rev-vdW-DF2 predicts that solid C15H30N3O6Sb (SMILES CCN(CC)C(=O)[O][Sb]([O]C(=O)N(CC)CC)[O]C(=O)N(CC)CC) (molecular crystal, space group R-3, 2 formula units per primitive cell) has a lowest optical phonon frequency at q = 0 of 38 cm^-1.